Computed values

Pb2BrCl3 (R3m) / r2SCAN, of the electrons alone / linear birefringence 0.009 / optical refractive index 2.118